compound & case & theory & remark & ⁷⁵As isotropic hyperfine coupling constant a_iso [MHz] & ⁷⁵As anisotropic hyperfine constant b (A∥ = a + 2b) [MHz] \\
\hline
GaAs & H-vacancy pair (H(i)–V(As)), charge +1, spin 1/2, about Cs symmetry, nucleus: As with 4 Ga at 2.44 to 2.46 Å, 2.46 Å from the atom with the most spin & PBEsol on HSE06 geometries & this charge is never the stable one; the isotropic part lacks core polarization; in a test radical the isotropic part was over 25% off the all-electron value & 83.7 & 19.4 \\